Compound  Space group  System  Functional  Remark  Result  measured
SrCaSn  No. 216  (110) surface, film thickness 8.2 Å  GGA-PBEsol  -  surface energy 0.6 J/m2  -
HfCoAl₂  No. 63  -  mBEEF  doubtful: it includes the strain energy of another functional's geometry  energy of formation -0.6 eV/atom  -
Mg₆STe₄Se  No. 5  -  PET-OMat-S (machine-learned potential)  -  highest zone-centre vibration of the computed cell 297.6 cm⁻¹  -
Ba₂TiO₄ (dibarium titanate)  No. 14  Ca_Ba (8-fold site), site fraction 1/8  MACE-MPA-0 (machine-learned potential)  -  substitution energy 0.2 eV  -
K₇NbAs₄  No. 31  V_K× (9-fold site), supercell of 24 atoms  r²SCAN+D3(BJ)  -  net spin moment of the cell 1 μB; largest spin moment on one atom 0.186 μB  -
MgCN2  R-3m  (11-20) surface, 9.8 Å film  BLYP  -  electron affinity 1.7 eV  -
anti-K2NiF4-type Ca₄Bi₂O  -  N_O, site fraction 1/5  LDA  doubtful: it includes the strain energy of another functional's geometry  substitution energy 4.0 eV  -
Mn₂Ge  No. 194  (101̄0) surface, film thickness 3.6 Å  LDA  -  net moment 2.0 μB/atom  -
V₂MoAu  No. 123  -  GGA-PBEsol  -  density of states within about 0.4 eV of the Fermi level 1.071 states/eV per atom  -
Hf₂Ni  No. 140  Cu_Ni, 12.5% Cu-doped  r²SCAN  doubtful: the average over energy may be far from the value at the Fermi level itself, and can even change the other way  density of states within about 0.4 eV of the Fermi level 1.018 states/eV per atom  -
MoBr₃ (molybdenum(III) bromide)  No. 59  Se_Br (site 1 of 4), site fraction 1/24  HSE  -  calculated widest gap near the Fermi level 1.680 eV; calculated gap between filled and empty levels 1.680 eV; net spin moment of the cell 1 μB; largest spin moment on one atom 2.287 μB  -
Mn₃SnN  No. 221  -  GGA-PBEsol  -  density of states within about 0.4 eV of the Fermi level 0.933 states/eV per atom; spin polarisation near the Fermi level -20.91 %; largest spin moment on one atom 0.798 μB  Mn3SnN (T1 tetragonal (c/a > 1)): ordered moment 3.5 μB (for Mn, Mn(III) site, approximate, preliminary data, neutron diffraction)